Crystal, Case, Functional, Remark, Result
a free-standing (-111) film of 5 cation layers cut from monoclinic (P21/c) HfO2, "at -3% biaxial strain, bare", one-shot HSE06 on r2SCAN+rVV10 orbitals and geometries, not checked against measurements, "surface energy (mean of both faces, relative to the equally strained crystal) 0.97 J/m²; energy relative to the bulk monoclinic (P21/c) phase without strain 353.2 meV per cation; energy of the equally strained crystal that it was cut from relative to the bulk monoclinic (P21/c) phase without strain 105.7 meV per cation"
a free-standing (010) film of 6 cation layers cut from polar orthorhombic (Pca21) Hf0.5Zr0.5O2, "polar axis c, Hf and Zr in alternate planes, with 2 NH3 taken up on each face per 27 Å² cell", r2SCAN on r2SCAN+rVV10 geometries, not checked against measurements, "surface energy (mean of both faces, relative to the crystal and free NH3 at 0 K) 0.49 J/m²; energy relative to the bulk monoclinic (P21/c) phase and free NH3 at 0 K 189.1 meV per cation; energy of the crystal that it was cut from relative to the bulk monoclinic (P21/c) phase 54.6 meV per cation; energy change from the bare film (per NH3 taken up, negative if favorable) -1.222 eV"
unsupported 3-cation-layer ZrO₂ (101) slab cleaved from the tetragonal P42/nmc phase, "indexed on a 3.6 × 3.6 × 5.2 Å cell, with 4 × (O replaced by 2 F) on each face per 45 Å² cell", PBEsol on r2SCAN+rVV10 geometries, not checked against measurements; it may have no barrier to the lower form; only metastable, "surface energy (mean of both faces, relative to the crystal and free HF and H2O at 0 K) -0.67 J/m²; energy relative to the bulk monoclinic (P21/c) phase and free HF and H2O at 0 K -238.6 meV per cation; energy change from the bare film (per O replaced by 2 F, taking up HF and giving off H2O, negative if favorable) -1.315 eV; magnitude of the difference between its faces' vacuum levels 0.00 eV"